First-principles data

## AgMg4Zn (Cmmm)
HSE results
remark: doubtful: the cell and its end members may not have kept one structure
enthalpy of mixing ΔH_mix from the P-62m end members AgZn5 and AgMg5: -23.43 meV per atom